{"formula": "cesium hexafluorostannate", "sg": "Fm-3m", "xc": "r2SCAN+D3(BJ)-ATM", "calculated band-gap energy [eV]": 6.81}
{"formula": "Al₄S₃Se₃", "sg": "P2/m", "xc": "optB86b-vdW", "calculated band-gap energy [eV]": 0.67}
{"formula": "cubic perovskite potassium niobate", "xc": "PBE0", "calculated band-gap energy [eV]": 3.58}
{"formula": "SrBiFeMnO₆", "sg": "R3", "case": "-4.5% uniaxial strain along [0001], other dimensions held", "xc": "LDA", "calculated band-gap energy [eV]": 0.00}
{"formula": "Na2Li2TeSe3", "sg": "P3m1", "xc": "HSE06@PBE", "calculated band-gap energy [eV]": 0.77}
{"formula": "BaSrCoNiO₅", "sg": "Pmmm", "case": "at 4 GPa", "xc": "PBE", "calculated band-gap energy [eV]": 0.00}
{"formula": "In₂PAs", "sg": "P-4m2", "xc": "WC", "calculated band-gap energy [eV]": 0.00}
{"formula": "NbSi3C3Sn", "sg": "Cm", "case": "on the lattice of GeSi3C3Sn", "xc": "rSCAN", "calculated band-gap energy [eV]": 0.00}
{"formula": "K₂CdF₂Br₂", "sg": "P4/mmm", "xc": "HSE06@PBE", "calculated band-gap energy [eV]": 4.23}
{"formula": "ZrTiS4", "sg": "P-3m1", "case": "+3.6% shear strain between [0001] and [1-100]", "xc": "r2SCAN", "calculated band-gap energy [eV]": 0.31}
{"formula": "In₆P₅N", "sg": "P31m", "case": "on the lattice of In6As5N", "xc": "HSE06", "calculated band-gap energy [eV]": 0.33}
{"formula": "beta-Ge3N4", "sg": "P63/m", "case": "+2% biaxial strain in the (0001) plane", "xc": "LDA", "calculated band-gap energy [eV]": 1.35}